DFT results

| Crystal | Space group | Case | Functional | Result | expt. |
|---|---|---|---|---|---|
| ordered In0.2Ga0.8As | Cm | C dopant on an As site (site 2 of 5), 1 in 15 | PBE | length of lattice vector a 7.081 Å; b lattice parameter 4.089 Å; c 16.79 Å; average distance from the dopant site to its 4 nearest neighbors 2.160 Å; per-atom volume change ΔV/V0 -4.333 % | - |
| HfSeTe | - | sheet | PBEsol | length of lattice vector a 3.795 Å; thickness between the outermost atoms 3.336 Å | - |
| hexagonal diamond Sn | P63/mmc | As substituting for Sn, 1 in 36 | PBEsol | length of lattice vector a 4.605 Å; c 7.548 Å; average distance from the dopant site to its 4 nearest neighbors 2.743 Å; per-atom volume change ΔV/V0 -0.668 % | - |
| L11 CuPt | - | - | PBEsol | length of lattice vector a 2.697 Å; c 12.76 Å; crystallographic density Dx 16.02 g/cm3; mean nearest-neighbor separation 2.636 Å; minimum nearest-neighbour distance 2.636 Å | a = 2.7, c = 12.9 Å (L1_1 (rhombohedral, ordered)); CuPt (rhombohedral mineral, R-3m): density = 15.63 g/cm³ (calculated from X-ray cell) |